DFT results

We ran GGA-PBE on In4SbAs3 [P-43m] and found that its cell volume per atom is 31.3 Å³ per atom. We ran GGA-PBE on MoSnLi$_{2}$O$_{6}$ [R$\bar{3}$, rhombohedral] and found that its calculated min. direct gap is 2.808 eV. When magnesium orthogermanate (Mg$_{2}$GeO$_{4}$) [P$\bar{3}$m1, trigonal] (+1% biaxial strain parallel to (0001)) is calculated with GGA-PBE, the calculated band gap is 3.30 eV. In the lab, Mg2GeO4 (spinel, Fd-3m) shows an optical gap of 5.1 eV (film, spectroscopic ellipsometry). When NiCo$_{2}$Ta$_{3}$Si$_{3}$ [P3m1, trigonal] is calculated with GGA-PBE, the enthalpy of formation is -0.33 eV per atom. We ran GGA-PBE on hcp cobalt metal and found that its magnetic moment per atom is 1.57 Bohr magnetons per atom. In experiments on it, the saturation moment per atom is 1.72 μB (extrapolated to 0 K). We ran PBE+D3(BJ) on ordered SnS$_{1.5}$Se$_{0.5}$ [Pmc2$_{1}$, orthorhombic] (+1.2% axial strain in the [010] direction) and found that its strain energy per atom is 1.031 meV atom⁻¹ and its stress along the uniaxial loading direction (positive for tension) is 1.227 GPa. We ran mBJ on FeBiLaScO$_{6}$ [R3, rhombohedral] and found that its maximum local spin moment is 4.108 μB. When NiCoSi$_{4}$ [P4/mmm, tetragonal] (+3% biaxial strain parallel to (001)) is calculated with GFN1-xTB (tight binding), the strain energy per atom is 10.53 meV atom⁻¹ and the average in-plane normal stress (+ tensile, − compressive) is 4.069 GPa. We ran DFT-LDA on A7 elemental antimony (sheared by +6.75% between the [0001] and [1$\bar{1}$00] axes) and found that its strain energy per atom is 16.75 meV atom⁻¹ and its shear stress component is 2.519 GPa. When Sn$_{2}$PbBaO$_{6}$ [Amm2, orthorhombic] (under biaxial strain of +1% in the (001) plane, other dimensions fixed) is calculated with HSE, the calculated min. direct gap is 3.112 eV. We ran PBE+D3(BJ) on zinc(II) oxide (ZnO) [P6$_{3}$/mmc, hexagonal] and found that its enthalpy of formation is -1.16 eV per atom. Experiment gives ZnO (hexagonal, P63mc) a formation enthalpy of -351 kJ/mol (298 K). When diphosphorus trioxide (P$_{2}$O$_{3}$) [P$\bar{3}$m1, trigonal] (under 3 GPa) is calculated with RPBE, the mean density of states in a window of roughly ±0.2 eV centred on E$_{F}$ is 0.128 states/eV per atom.